First-principles data

Calculations on the reaction O-Sn(OMe)3* + H2O → O-Sn(OH)(OMe)2* + MeOH (co-reactant's ligand exchange; following O-H* + Sn(OMe)4 → O-Sn(OMe)3* + MeOH; the grafted Sn is bonded to one O and one OH of the surface) on hydroxylated wurtzite ZnO(0001) (5.6 bridging OH nm⁻²) (1.08 nm² supercell) with r2SCAN+rVV10 (remark: the polar slab has an unscreened field) yield a length of the new Sn-O bond in the product of 1.97 Å.